Relaxed structures from a DFT study of interstitial Pt in Zn4SeS3 (P-43m)

They can include metastable forms and reference structures, such as a clean host or a free molecule. Learned potentials proposed many of the starting structures, and made any amorphous part.

A periodic cell (PtS18Se6Zn24, charge +1, atomic moments summing to 0.8 μB), relaxed in r2SCAN with forces of up to 0.13 eV/Å left:
49
Lattice="-5.4591 -5.4591 5.4591 -5.4591 5.4591 5.4591 -5.4591 0 -10.9182" pbc="T T T"
S -8.182 -0.06 -8.15
Zn -9.518 -1.41 -6.794
Zn -6.864 1.376 -6.844
Se -5.472 -0.067 -5.495
S -8.192 -2.742 -5.433
S -8.177 2.707 -5.445
Se -10.87 5.402 -5.423
Zn -6.867 -1.411 -4.058
Zn -4.025 1.274 -4.116
Zn -9.515 1.389 -4.056
Zn -9.532 -4.047 -4.049
Zn -12.295 4.038 -4.038
Zn -12.274 -1.307 -3.929
S -5.631 2.543 -2.931
S -2.671 -0.077 -2.766
S -10.929 -2.746 -2.697
S -5.465 -2.729 -2.735
S -8.231 -0.056 -2.73
S -13.658 0.038 -2.682
S -10.91 2.697 -2.727
Zn -6.892 -3.992 -1.398
Zn -14.934 -1.412 -1.372
Zn -9.559 -1.416 -1.371
Zn -4.015 -1.447 -1.438
Zn -6.952 1.293 -1.365
Zn -12.305 1.42 -1.364
Zn -9.524 4.04 -1.438
Pt -4.386 2.316 -1.045
S -8.234 -2.729 0.03
Se -5.465 -0.13 0.011
Se -10.922 0.002 0.026
S -8.177 2.739 -0.047
Zn -9.545 1.485 1.338
Zn -6.797 3.991 1.348
Zn -12.408 -1.312 1.384
Zn -6.904 -1.478 1.457
Zn -4.091 1.29 1.497
S -8.071 0.182 2.628
S -5.4 2.741 2.734
S -5.465 -2.711 2.789
S -13.665 0.036 2.761
Zn -6.771 -4.176 4.034
Zn -9.446 -0.805 4.039
Zn -6.788 1.489 4.104
Se -5.475 -0.001 5.475
Se -10.965 0.159 5.539
S -8.174 2.737 5.479
S -7.96 -2.903 5.637
Zn -9.492 1.478 6.926

A periodic cell (PtS18Se6Zn24, charge +1, atomic moments summing to 0.8 μB), relaxed in r2SCAN:
49
Lattice="-5.4591 -5.4591 5.4591 -5.4591 5.4591 5.4591 -5.4591 0 -10.9182" pbc="T T T"
Zn -6.888 -1.386 -9.485
S -8.194 0.016 -8.159
Zn -9.526 -1.374 -6.836
Zn -6.87 1.426 -6.827
Se -5.536 -0.096 -5.471
S -8.241 2.73 -5.47
S -8.239 -2.754 -5.447
Se -10.93 0.001 -5.443
Zn -9.583 -4.066 -4.073
Zn -9.563 1.417 -4.073
Zn -6.9 -1.48 -4.048
Zn -4.21 0.996 -3.843
S -10.999 -2.735 -2.781
S -8.208 0.005 -2.77
S -10.951 2.706 -2.715
S -2.684 -0.099 -2.644
Zn -9.668 -1.299 -1.597
Zn -12.434 1.428 -1.459
Zn -6.931 1.314 -1.359
Zn -9.547 4.006 -1.383
Zn -4.06 -1.46 -1.315
S -7.832 -2.607 -0.156
Se -0.038 -0.018 0.011
Se -5.407 0.055 -0.001
S -8.18 2.721 -0.007
Se -10.985 0.081 0.051
Pt -9.749 -2.16 0.813
Zn -12.488 -1.383 1.394
Zn -9.474 1.433 1.426
Zn -4.033 1.432 1.427
Zn -6.837 4.027 1.388
Zn -6.749 -1.304 1.483
S -13.747 -0.001 2.741
S -10.889 2.733 2.728
S -5.466 2.722 2.736
S -5.453 -2.721 2.771
S -11.02 -2.625 2.804
S -8.16 0.05 2.771
Zn -12.249 1.275 3.918
Zn -6.858 -4.038 4.085
Zn -9.499 -1.35 4.095
Zn -6.846 1.434 4.108
Zn -4.11 4.064 4.06
S -8.206 -2.724 5.446
Se -10.932 0.016 5.482
S -8.192 2.706 5.523
Zn -6.912 -1.38 6.824
Zn -9.543 1.407 6.895
S -8.231 -0.026 8.191

A periodic cell (PtS18Se6Zn24), relaxed in r2SCAN with forces of up to 0.22 eV/Å left:
49
Lattice="-5.4591 -5.4591 5.4591 -5.4591 5.4591 5.4591 -5.4591 0 -10.9182" pbc="T T T"
Zn -6.77 1.276 -6.986
Zn -9.492 -1.392 -6.876
S -8.285 2.564 -5.746
S -8.136 -2.717 -5.507
Se -10.892 -0.013 -5.466
Se -5.447 -0.04 -5.455
Zn -9.518 -4.009 -4.18
Zn -6.833 -1.405 -4.058
Zn -9.473 1.385 -4.08
Zn -12.27 -1.383 -4.034
S -10.879 -2.729 -2.756
S -8.137 0.013 -2.753
S -10.853 2.747 -2.791
S -5.472 -2.727 -2.687
S -13.618 0.019 -2.746
S -2.721 -0.022 -2.708
S -5.199 2.499 -2.484
Zn -9.436 -1.425 -1.461
Zn -12.278 1.452 -1.485
Zn -4.078 -1.381 -1.374
Zn -9.448 3.989 -1.39
Zn -6.831 -3.986 -1.299
Zn -6.892 1.392 -1.317
Se -10.824 0.067 -0.146
S -8.181 -2.659 0.077
Se -5.478 -0.047 0.07
S -8.249 2.653 0.126
Zn -12.367 -1.477 0.689
Zn -9.468 -4.11 1.343
Zn -4.042 1.369 1.391
Zn -6.887 4.033 1.42
Zn -6.859 -1.389 1.499
Zn -9.574 1.331 1.526
S -2.698 -0.071 2.658
S -5.484 2.683 2.684
S -5.447 -2.741 2.772
S -8.198 -0.017 2.817
S -13.863 0.302 2.944
Pt -12.313 -1.376 3.007
Zn -6.861 -4.069 4.071
Zn -6.843 1.399 4.08
Zn -9.456 -1.408 4.187
S -8.185 2.725 5.447
S -8.11 -2.755 5.547
Se -10.913 0.006 5.542
Zn -6.811 4.037 6.796
Zn -9.505 1.431 6.884
Zn -9.561 -1.399 9.373
Se -10.873 -0.027 10.864

A periodic cell (PtS18Se6Zn24, charge -1, atomic moments summing to 0.7 μB), relaxed in r2SCAN:
49
Lattice="-5.4591 -5.4591 5.4591 -5.4591 5.4591 5.4591 -5.4591 0 -10.9182" pbc="T T T"
Zn -6.883 -1.394 -9.47
S -8.167 0.017 -8.135
Zn -6.876 1.439 -6.816
S -8.241 -2.738 -5.493
Se -5.482 0 -5.455
Se -10.917 -0.005 -5.407
S -8.163 2.764 -5.396
Zn -9.572 -4.025 -4.065
Zn -6.951 -1.396 -4.116
Zn -12.341 -1.376 -3.996
Zn -9.529 1.452 -4.045
S -5.647 -2.713 -2.752
S -8.251 -0.022 -2.77
S -10.939 -2.705 -2.692
S -2.809 0.285 -2.681
S -10.95 2.728 -2.723
S -5.535 2.748 -2.731
S -13.615 0.017 -2.644
Zn -6.899 1.347 -1.487
Zn -9.578 4.095 -1.465
Zn -6.957 -4.058 -1.43
Zn -4.299 -1.404 -1.365
Zn -14.935 -1.374 -1.333
Zn -9.616 -1.306 -1.345
Zn -12.254 1.37 -1.312
S -8.232 2.718 -0.211
S -8.244 -2.709 -0.054
Se -5.532 0.042 0.044
Se -0.043 0.017 0.015
Se -10.811 0.137 0.14
Zn -6.82 4.036 1.064
Zn -9.585 -3.973 1.37
Zn -6.897 -1.471 1.378
Zn -12.275 -1.3 1.368
Zn -4.005 1.358 1.4
Zn -9.078 1.867 1.841
S -8.218 -0.168 2.738
S -13.702 0.017 2.693
S -5.474 -2.695 2.765
S -5.223 2.717 2.763
Pt -7.561 3.413 3.236
Zn -6.886 -3.958 4.104
Zn -9.559 -1.473 4.071
Zn -4.075 -1.371 4.058
Zn -6.92 1.215 4.094
Se -10.889 0.081 5.406
S -8.199 -2.684 5.527
S -8.261 2.714 5.688
Zn -9.552 1.362 7.002

A periodic cell (PtS18Se6Zn24, charge -2), relaxed in r2SCAN with forces of up to 0.11 eV/Å left:
49
Lattice="-5.4591 -5.4591 5.4591 -5.4591 5.4591 5.4591 -5.4591 0 -10.9182" pbc="T T T"
Zn -6.947 1.34 -6.91
S -8.261 -2.773 -5.731
S -8.23 2.751 -5.601
Se -5.49 -0.017 -5.489
Se -10.805 -5.375 -5.373
Zn -7.071 -1.352 -4.279
Zn -9.611 1.608 -4.147
Zn -4.089 1.299 -3.977
Zn -9.037 -3.556 -3.589
S -11.192 -2.78 -2.843
S -8.254 0.424 -2.82
S -2.7 -0.043 -2.656
S -11.033 2.756 -2.741
Pt -7.55 -2.253 -2.137
Zn -9.715 -1.373 -1.651
Zn -12.349 1.328 -1.483
Zn -6.871 1.508 -1.414
Zn -9.573 3.95 -1.39
Zn -3.975 -1.455 -1.338
Se -10.924 -0.034 -0.044
Se -5.503 -0.026 -0.046
S -8.184 2.74 0.044
S -8.147 -2.879 0.282
Zn -12.33 -1.507 1.317
Zn -4.129 1.397 1.336
Zn -6.856 -1.448 1.425
Zn -1.359 -1.301 1.354
Zn -9.462 1.322 1.371
Zn -6.888 4.036 1.455
S -5.469 -2.771 2.718
S -10.896 -2.721 2.707
S -13.685 -0.26 2.691
S -8.129 -0.029 2.742
S -2.814 -0.007 2.654
S -5.476 2.707 2.739
S -10.599 2.582 2.847
Zn -9.496 -1.413 3.992
Zn -4.131 -1.39 3.969
Zn -6.785 -4.141 4.099
Zn -12.337 1.038 4.084
Zn -6.869 1.389 4.077
S -8.238 -2.79 5.364
Se -10.859 -0.113 5.517
Se -5.472 -0.012 5.455
S -8.119 2.714 5.534
Zn -6.983 -1.423 6.745
Zn -9.522 1.421 6.85
S -8.237 -0.036 8.115
Zn -9.604 -1.33 9.505

A periodic cell (PtS36Se12Zn48, charge +2), relaxed in r2SCAN:
97
Lattice="5.4591 10.9182 5.4591 5.4591 5.4591 -10.9182 -5.4591 10.9182 -5.4591" pbc="T T T"
Se 0.009 16.405 -16.308
Zn 1.408 17.782 -14.88
S 2.723 10.927 -13.615
S 0.005 13.701 -13.615
Zn 1.424 15.034 -12.337
Zn 1.813 20.489 -12.274
Zn 3.997 12.313 -12.248
S 2.769 8.177 -10.856
Se 5.423 10.904 -10.855
S 2.668 13.689 -10.882
Se -0.016 16.534 -10.899
S 3.093 19.12 -10.888
Zn 1.314 12.35 -9.521
Zn 4.099 14.92 -9.513
Zn -1.471 15.036 -9.471
Zn 1.774 17.75 -9.517
Zn 6.898 23.291 -9.475
Zn 4.012 9.544 -9.426
Zn 4.292 20.509 -9.439
S 2.63 10.921 -8.18
S 5.488 13.587 -8.176
S -0.053 13.699 -8.19
S 2.813 21.84 -8.205
S 2.82 16.325 -8.138
S 5.557 19.089 -8.128
S 5.444 8.21 -7.929
Zn 1.43 20.471 -6.956
Zn 1.164 9.579 -6.944
Zn 4.022 12.266 -6.926
Zn -1.488 12.368 -6.862
Zn 1.406 14.952 -6.851
Zn 6.879 14.96 -6.879
Zn 3.665 6.823 -6.829
Zn 4.111 17.793 -6.833
Zn 9.533 17.761 -6.833
Zn 6.908 20.443 -6.795
Zn 4.087 23.262 -6.836
S 2.744 2.767 -5.462
S -2.722 8.215 -5.458
S 2.335 8.187 -5.479
Pt 5.453 8.207 -5.455
Se 5.468 10.792 -5.47
Se -0.082 10.991 -5.457
S 2.766 13.612 -5.487
S 8.184 13.614 -5.466
Se 5.476 16.349 -5.479
Se 0.021 16.427 -5.529
S 2.692 19.113 -5.535
Se 5.443 21.833 -5.453
S -2.799 13.681 -5.412
Zn -1.416 9.526 -4.063
Zn 3.635 9.575 -4.149
Zn 1.38 12.358 -4.102
Zn -1.36 14.997 -4.131
Zn 4.069 14.968 -4.083
Zn 9.509 14.961 -4.071
Zn 1.417 17.795 -4.08
Zn 6.809 17.787 -4.089
Zn 3.985 20.458 -4.106
Zn 1.171 6.792 -3.999
Zn 6.918 12.282 -4.023
S 5.46 8.205 -2.984
S 5.452 13.597 -2.773
S 0.043 13.703 -2.775
S 8.091 16.324 -2.768
S -2.618 16.441 -2.768
S 2.735 16.372 -2.777
S 5.36 19.095 -2.806
S 2.627 5.475 -2.732
S -0.083 8.195 -2.665
S -2.69 10.956 -2.692
S 2.639 10.961 -2.701
S 0.053 19.14 -2.734
S 2.702 21.869 -2.749
Zn 4.046 6.83 -1.509
Zn -1.214 12.273 -1.455
Zn 1.321 4.047 -1.378
Zn 1.38 9.474 -1.374
Zn 4.068 12.32 -1.396
Zn 6.799 14.928 -1.392
Zn 1.44 14.998 -1.408
Zn -1.311 17.829 -1.387
Zn 4.016 17.779 -1.421
Zn 1.411 20.482 -1.378
Se 5.473 10.892 -0.059
S 2.789 8.171 -0.044
Se 0.05 10.877 0.046
S 2.725 13.629 -0.011
Se 5.363 16.324 -0.034
Se 0.094 16.44 -0.003
Zn 1.43 6.858 1.363
Zn 4.098 9.509 1.387
Zn 1.452 12.294 1.419
Zn 6.842 12.332 1.37
Zn 4.01 14.956 1.422
S 2.775 10.892 2.741
S 5.434 13.631 2.72

A periodic cell (PtS36Se12Zn48), relaxed in r2SCAN:
97
Lattice="5.4591 10.9182 5.4591 5.4591 5.4591 -10.9182 -5.4591 10.9182 -5.4591" pbc="T T T"
Zn 1.323 14.847 -12.289
Se 0 10.915 -10.91
S 2.724 13.602 -10.903
Se -0.002 16.349 -10.936
S 2.53 19.306 -10.647
Zn 4.06 9.505 -9.539
Zn 1.392 12.292 -9.488
Zn 4.02 14.909 -9.463
Zn -1.399 14.979 -9.5
Zn 1.36 17.691 -9.473
Zn 4.079 20.506 -9.429
S 2.734 5.457 -8.182
S 0.032 8.206 -8.203
S 5.457 8.177 -8.2
S -2.723 10.912 -8.19
S 2.751 10.904 -8.192
S 0 13.646 -8.176
S 5.448 13.643 -8.153
S 2.74 16.359 -8.163
S -0.006 19.09 -8.18
S 5.471 19.114 -8.175
S 5.401 24.524 -8.198
S 2.712 21.882 -8.123
Zn 4.063 6.859 -6.86
Zn 1.422 9.518 -6.861
Zn 6.881 9.542 -6.946
Zn -1.404 12.315 -6.86
Zn 6.862 14.987 -6.854
Zn 1.387 20.426 -6.858
Zn 4.066 12.298 -6.845
Zn 1.389 14.969 -6.826
Zn 4.073 17.776 -6.848
Zn 6.87 20.441 -6.846
Zn 4.032 23.247 -6.805
Se 0.009 5.456 -5.462
S 2.744 8.188 -5.457
Se -5.45 10.912 -5.451
Se -0.013 10.892 -5.464
Se 5.469 10.917 -5.479
S -2.737 13.64 -5.466
S 2.742 13.63 -5.47
S 8.177 13.655 -5.453
Se -0.021 16.374 -5.456
Se 5.467 16.378 -5.455
S 2.727 19.103 -5.465
S 8.196 19.093 -5.467
S 2.717 2.747 -5.429
Zn 1.431 6.83 -4.07
Zn -1.369 9.389 -4.141
Zn 4.1 9.514 -4.07
Zn 1.453 12.231 -4.099
Zn 6.858 12.305 -4.056
Zn 4.061 14.964 -4.073
Zn 9.506 14.982 -4.067
Zn 1.4 17.761 -4.067
Zn 6.873 17.772 -4.057
Zn 4.054 20.426 -4.07
Zn -4.039 12.324 -4.044
Zn -1.481 15 -4.038
S -2.862 10.648 -2.864
S 0.281 13.849 -2.933
S 2.795 16.424 -2.752
S 2.729 5.444 -2.711
S 0.017 8.144 -2.741
S 2.759 10.897 -2.719
S 5.457 13.646 -2.731
S 0.007 19.113 -2.746
Pt -1.528 13.935 -1.536
Zn 1.38 4.046 -1.403
Zn -1.406 6.833 -1.409
Zn 4.076 6.84 -1.399
Zn 1.454 9.45 -1.442
Zn -1.443 11.6 -1.443
Zn 4.07 12.319 -1.39
Zn 1.493 15.049 -1.382
Zn 6.854 14.969 -1.407
Zn -1.395 17.818 -1.397
Zn 4.113 17.786 -1.431
Zn 1.392 20.439 -1.416
S 2.721 19.064 -0.062
Se -0.001 5.465 -0.003
S 2.768 8.184 -0.017
Se 5.463 10.922 0.006
S 2.742 13.653 0.01
Se 0.01 16.407 0.009
Se 0.087 10.754 0.086
Zn 1.356 6.94 1.352
Zn 4.066 9.527 1.398
Zn 1.4 12.348 1.4
Zn 6.862 12.313 1.412
Zn 4.072 14.982 1.406
Zn 1.405 17.793 1.403
S 2.693 5.603 2.689
S 2.725 10.921 2.722
S 5.451 13.635 2.733
S 2.724 16.373 2.722
Zn 4.065 12.291 4.062

A periodic cell (PtS36Se12Zn48, charge +1, atomic moments summing to 0.8 μB), relaxed in r2SCAN:
97
Lattice="5.4591 10.9182 5.4591 5.4591 5.4591 -10.9182 -5.4591 10.9182 -5.4591" pbc="T T T"
Zn 1.325 14.861 -12.298
Se 0.007 10.928 -10.906
S 2.732 13.624 -10.912
Se 0 16.366 -10.942
S 2.602 19.286 -10.678
Zn 4.048 9.516 -9.541
Zn 1.406 12.307 -9.499
Zn 4.027 14.919 -9.472
Zn -1.391 14.989 -9.503
Zn 1.343 17.683 -9.456
Zn 4.106 20.558 -9.395
S 2.739 5.47 -8.184
S 0.036 8.217 -8.197
S 5.451 8.191 -8.204
S -2.72 10.929 -8.184
S 2.748 10.916 -8.187
S 0.013 13.654 -8.181
S 5.456 13.651 -8.158
S 2.75 16.375 -8.164
S 0.012 19.097 -8.169
S 5.473 19.127 -8.176
S 5.409 24.53 -8.2
S 2.712 21.892 -8.115
Zn 6.806 9.593 -6.951
Zn 4.053 6.873 -6.861
Zn 1.421 9.531 -6.857
Zn -1.396 12.33 -6.872
Zn 4.072 12.299 -6.858
Zn 6.869 15.005 -6.859
Zn 1.414 14.956 -6.844
Zn 4.08 17.794 -6.838
Zn 1.401 20.441 -6.829
Zn 6.875 20.457 -6.842
Zn 4.044 23.261 -6.799
Se 0.017 5.467 -5.458
S 2.739 8.192 -5.453
Se -5.452 10.924 -5.455
Se -0.017 10.906 -5.465
S -2.741 13.649 -5.477
S 2.763 13.64 -5.458
S 8.184 13.671 -5.458
Se 0.022 16.384 -5.454
Se 5.476 16.393 -5.458
S 2.742 19.116 -5.45
S 8.192 19.103 -5.466
S 2.725 2.758 -5.427
Se 5.471 10.926 -5.443
Zn 1.424 6.844 -4.058
Zn -1.37 9.398 -4.141
Zn 4.079 9.495 -4.056
Zn 1.477 12.226 -4.133
Zn -4.055 12.338 -4.061
Zn 4.098 14.982 -4.062
Zn 9.514 14.994 -4.061
Zn -1.491 15.055 -4.122
Zn 6.875 17.782 -4.053
Zn 6.879 12.336 -4.045
Zn 1.419 17.794 -4.045
Zn 4.071 20.452 -4.05
S -2.861 10.679 -2.869
S 0.251 13.827 -2.874
S 2.809 16.433 -2.751
S 2.74 5.457 -2.716
S 0.014 8.165 -2.733
S 2.761 10.915 -2.718
S 5.473 13.657 -2.721
S 0.009 19.131 -2.738
Pt -1.605 13.99 -1.621
Zn 1.381 4.059 -1.419
Zn -1.4 6.843 -1.407
Zn 4.07 6.842 -1.395
Zn 1.451 9.461 -1.439
Zn -1.446 11.611 -1.447
Zn 4.084 12.336 -1.384
Zn 6.874 14.993 -1.394
Zn 1.525 15.098 -1.361
Zn -1.39 17.838 -1.396
Zn 4.123 17.802 -1.419
Zn 1.403 20.457 -1.405
S 2.72 19.071 -0.055
Se 0 5.462 -0.004
S 2.767 8.192 -0.009
Se 5.464 10.933 0.01
S 2.745 13.671 0.007
Se 0.008 16.416 0.002
Se 0.083 10.792 0.079
Zn 1.346 6.937 1.341
Zn 4.065 9.545 1.405
Zn 6.869 12.322 1.41
Zn 1.415 12.368 1.409
Zn 4.081 14.997 1.411
Zn 1.409 17.793 1.406
S 2.698 5.589 2.692
S 2.728 10.94 2.723
S 5.458 13.643 2.727
S 2.727 16.383 2.722
Zn 4.071 12.317 4.066

A periodic cell (PtS18Se6Zn24, charge +2), relaxed in r2SCAN with forces of up to 0.15 eV/Å left:
49
Lattice="-5.4591 -5.4591 5.4591 -5.4591 5.4591 5.4591 -5.4591 0 -10.9182" pbc="T T T"
Zn -6.841 -1.333 -9.503
Zn -9.454 -1.343 -6.921
Zn -6.799 1.396 -6.89
Zn -9.638 3.837 -6.517
S -8.193 -2.667 -5.458
Se -5.44 0.002 -5.471
Se -10.83 0.084 -5.542
Se -10.887 -5.417 -5.435
S -8.103 2.664 -5.399
Zn -12.071 -1.515 -4.205
Zn -6.853 -1.352 -4.062
Zn -9.411 -4.076 -4.048
Zn -9.477 1.385 -4.002
S -2.744 0.027 -2.775
S -13.124 0.052 -2.762
S -10.875 2.794 -2.772
S -10.818 -2.774 -2.739
S -5.458 -2.713 -2.724
S -8.167 -0.002 -2.713
Zn -4.097 -1.319 -1.452
Zn -6.942 -3.912 -1.441
Zn -9.495 -1.384 -1.411
Zn -6.84 1.419 -1.433
Zn -9.511 4.105 -1.42
Zn -12.172 1.625 -1.272
S -8.274 2.668 -0.077
S -8.175 -2.681 0.032
Se -10.919 -0.005 -0.016
Se -5.448 0.051 -0.019
Zn -3.966 1.429 1.289
Zn -7.127 4.026 1.315
Zn -9.534 -4.035 1.362
Zn -12.27 -1.386 1.419
Zn -6.847 -1.309 1.379
Zn -9.569 1.408 1.388
S -5.429 2.843 2.535
S -10.891 -2.727 2.714
S -5.47 -2.632 2.718
S -8.193 0.061 2.699
S -2.703 0.065 2.691
S -13.568 -0.001 2.763
Zn -6.775 -4.113 3.954
Zn -9.425 -1.457 3.98
Zn -6.986 1.333 4.162
S -8.056 -2.752 5.355
S -8.165 2.846 5.396
Se -10.919 -0.149 5.451
Zn -9.675 1.736 6.658
Pt -9.561 -0.679 7.49

A periodic cell (PtS36Se12Zn48), relaxed in r2SCAN:
97
Lattice="5.4591 10.9182 5.4591 5.4591 5.4591 -10.9182 -5.4591 10.9182 -5.4591" pbc="T T T"
Se 0.005 16.368 -16.361
S 2.745 10.936 -13.628
S 0.011 13.673 -13.615
Zn 1.416 15.004 -12.308
Zn 4.016 17.81 -12.262
Zn 4.073 23.322 -12.227
S 2.747 8.182 -10.911
S 2.741 13.651 -10.925
Se 0.007 16.387 -10.902
Se 5.451 16.373 -10.888
S 2.708 19.088 -10.782
Se 5.468 21.863 -10.849
Zn 4.079 9.515 -9.517
Zn 1.425 12.298 -9.55
Zn -1.409 14.973 -9.541
Zn 4.078 14.961 -9.519
Zn 6.863 17.764 -9.498
Zn 4.064 20.447 -9.454
Zn 6.875 23.265 -9.477
Zn 1.383 17.748 -9.445
S 0.01 8.189 -8.194
S 5.485 8.198 -8.184
S 2.754 10.923 -8.193
S 0.016 13.637 -8.234
S 5.457 13.652 -8.184
S 2.767 16.362 -8.194
S 8.184 16.35 -8.17
S 5.477 19.101 -8.161
S 2.736 5.489 -8.149
S 2.729 21.851 -8.146
S 7.974 11.211 -7.968
Zn -1.374 12.224 -7.013
Zn 1.41 9.524 -6.879
Zn 1.455 14.938 -6.921
Zn 6.88 20.432 -6.86
Zn 4.08 6.883 -6.839
Zn 6.894 9.474 -6.813
Zn 4.1 12.302 -6.847
Zn 6.855 14.962 -6.83
Zn 9.512 17.747 -6.848
Zn 4.072 17.761 -6.846
Zn 1.399 20.427 -6.842
Zn 4.077 23.246 -6.838
S -2.865 13.491 -5.737
Se 0.079 16.453 -5.624
Se -0.003 5.477 -5.452
S 2.737 8.219 -5.459
Se -0.01 10.922 -5.494
S 2.758 13.659 -5.472
S 2.709 19.064 -5.458
Se 5.468 21.818 -5.464
S -2.729 8.21 -5.445
Se 5.464 10.91 -5.422
S 8.18 13.705 -5.367
Se 5.467 16.378 -5.438
Zn -1.447 14.899 -4.792
Zn 1.393 6.899 -4.081
Zn -1.396 9.544 -4.054
Zn 1.447 12.284 -4.139
Zn 4.072 20.386 -4.1
Zn 4.058 9.547 -4.043
Zn -4.046 12.322 -4.046
Zn 6.852 12.322 -4.026
Zn 4.062 14.991 -4.038
Zn 9.52 15.011 -4.008
Zn 1.381 17.752 -4.007
Zn 6.876 17.776 -4.049
S 2.714 5.472 -2.769
S 2.71 21.769 -2.805
S 0.004 8.212 -2.733
S 5.453 8.214 -2.734
S -2.715 10.944 -2.721
S 2.729 10.927 -2.725
S 5.448 13.659 -2.704
S 2.738 16.392 -2.702
S -0.011 19.108 -2.724
S 0.272 13.446 -2.513
Pt -1.456 14.941 -2.456
Zn 1.322 4.077 -1.528
Zn 4.022 6.905 -1.468
Zn -1.383 6.879 -1.404
Zn 1.383 9.56 -1.401
Zn 4.041 12.333 -1.381
Zn 6.855 14.994 -1.391
Zn 4.067 17.806 -1.386
Zn 1.391 20.432 -1.402
Zn 1.464 15.014 -1.314
Se 0.007 5.445 -0.028
S 2.722 8.202 -0.036
Se 5.432 10.897 -0.009
S 8.174 13.643 0.004
S 2.764 13.647 0.07
Zn 1.355 6.911 1.321
Zn 4.036 9.504 1.398
Zn 6.838 12.29 1.371
Zn 4.064 15.001 1.416
S 5.417 13.609 2.689

A periodic cell (PtS18Se6Zn24), relaxed in r2SCAN with forces of up to 0.13 eV/Å left:
49
Lattice="-5.4591 -5.4591 5.4591 -5.4591 5.4591 5.4591 -5.4591 0 -10.9182" pbc="T T T"
Zn -6.942 1.349 -6.807
S -7.978 -2.495 -5.71
Se -5.396 0.032 -5.506
S -8.208 2.722 -5.446
Zn -6.765 -1.382 -4.069
Zn -9.496 1.368 -4.067
Zn -10.129 -4.001 -3.999
S -8.135 -0.015 -2.771
S -2.719 -0.019 -2.787
S -10.894 2.678 -2.769
S -11.122 -2.6 -2.617
Zn -9.416 -1.44 -1.462
Zn -14.979 -1.377 -1.354
Zn -3.998 -1.38 -1.386
Zn -12.258 1.313 -1.425
Zn -6.821 1.408 -1.44
Zn -9.564 3.967 -1.388
S -8.111 -2.739 -0.054
Se -0.18 -0.071 -0.05
Se -10.759 -0.027 -0.028
Se -5.436 0.007 -0.021
S -8.146 2.7 -0.007
Pt -13.309 1.121 1.123
Zn -9.443 -4.058 1.332
Zn -12.222 -1.457 1.32
Zn -6.84 -1.384 1.366
Zn -9.44 1.406 1.422
Zn -4.075 1.413 1.399
Zn -6.825 4.051 1.372
S -10.832 -2.785 2.681
S -5.502 -2.751 2.711
S -8.143 -0.014 2.734
S -2.762 0.001 2.713
S -5.449 2.738 2.742
S -10.82 2.759 2.734
S -13.406 -0.268 2.947
Zn -6.939 -4.058 4.012
Zn -9.515 -1.405 4.021
Zn -4.152 -1.389 3.995
Zn -12.216 1.402 4.039
Zn -6.84 1.402 4.063
S -8.214 -2.734 5.442
Se -10.854 -0.019 5.472
Se -5.472 -0.018 5.471
S -8.194 2.694 5.468
Zn -6.976 -1.34 6.824
Zn -9.531 1.403 6.868
Zn -6.918 3.99 6.907
S -8.236 0.017 8.208

A periodic cell (PtS18Se6Zn24), relaxed in r2SCAN with forces of up to 0.17 eV/Å left:
49
Lattice="-5.4591 -5.4591 5.4591 -5.4591 5.4591 5.4591 -5.4591 0 -10.9182" pbc="T T T"
S -8.131 -0.007 -8.23
Zn -9.452 -1.322 -6.863
Zn -6.844 1.403 -6.895
S -8.153 -2.703 -5.488
Se -10.906 -0.007 -5.458
Se -5.461 0.003 -5.521
S -8.197 2.7 -5.51
Se -10.769 5.349 -5.264
Zn -6.792 -1.409 -4.081
Zn -9.492 1.39 -4.077
Zn -9.422 -3.953 -4.029
Zn -12.296 -1.335 -4.002
Zn -12.326 3.96 -4.037
S -3.047 -0.306 -3.126
S -8.162 -0.037 -2.786
S -10.897 -2.71 -2.739
S -13.661 -0.001 -2.693
S -10.904 2.657 -2.712
Zn -6.823 1.348 -1.489
Zn -6.88 -4.105 -1.41
Zn -4.053 -1.514 -1.432
Zn -9.493 -1.379 -1.421
Zn -12.31 1.369 -1.381
Zn -9.515 4.031 -1.417
Se -5.401 -0.023 -0.097
S -8.175 2.623 -0.11
S -8.153 -2.7 -0.034
Se -10.923 -0.041 -0.013
Zn -9.541 -3.971 1.311
Zn -6.819 -1.343 1.336
Zn -3.984 1.313 1.312
Zn -9.522 1.38 1.348
Zn -6.797 3.913 1.263
Zn -12.356 -1.42 1.355
S -10.917 -2.714 2.687
S -5.373 -2.596 2.685
S -13.654 -0.02 2.711
S -8.178 -0.009 2.675
S -10.957 2.63 2.696
S -5.425 2.558 2.662
Pt -6.699 5.01 3.698
Zn -9.541 -1.348 3.992
Zn -4.112 4.012 3.975
Zn -6.871 1.352 4.051
Zn -6.722 -3.618 4.217
Se -10.924 -0.014 5.436
S -8.228 -2.589 5.512
S -8.207 2.637 5.483
Zn -9.555 1.344 6.897

A periodic cell (PtS18Se6Zn24, charge +3, net moment 1 μB), relaxed in HSE06:
49
Lattice="-5.4591 -5.4591 5.4591 -5.4591 5.4591 5.4591 -5.4591 0 -10.9182" pbc="T T T"
Zn -6.831 -1.351 -9.54
Zn -6.767 1.349 -6.87
Zn -9.428 -1.413 -6.843
S -8.111 -2.69 -5.465
Se -5.409 -0.014 -5.424
S -8.035 2.638 -5.37
Zn -9.389 -3.966 -4.052
Zn -12.178 -1.365 -4.073
Zn -6.82 -1.376 -4.022
Zn -9.485 1.369 -4.047
S -10.881 -2.746 -2.755
S -10.898 2.767 -2.812
S -5.46 -2.746 -2.677
S -13.565 0.046 -2.733
S -8.171 -0.011 -2.719
S -2.777 0.038 -2.705
Zn -6.954 -3.968 -1.38
Zn -9.521 -1.374 -1.412
Zn -4.168 -1.365 -1.355
Zn -6.857 1.365 -1.387
Zn -12.209 1.5 -1.368
Zn -9.543 4.085 -1.438
Zn -14.625 -1.463 -1.234
S -8.309 2.635 -0.067
S -8.231 -2.689 0.031
Se -10.934 -0.015 -0.011
Se -5.475 0.032 0.112
Zn -7.163 3.967 1.269
Zn -9.589 -3.962 1.393
Zn -6.919 -1.412 1.414
Zn -9.577 1.349 1.435
Zn -4.056 1.454 1.449
Zn -12.256 -1.378 1.465
S -5.445 -2.929 2.745
S -13.63 0.013 2.741
S -2.708 0.021 2.705
S -5.446 2.993 2.745
S -10.903 -2.696 2.837
S -8.18 0.023 2.782
Zn -6.837 1.446 4.048
Zn -9.517 -1.35 4.112
Zn -7.118 -3.945 4.229
Se -5.409 0.032 5.378
S -8.107 2.858 5.363
S -8.239 -2.603 5.585
Se -10.974 0.048 5.607
Zn -9.243 1.532 6.723
Pt -10.906 0.026 8.204
Se -10.832 0.049 10.8
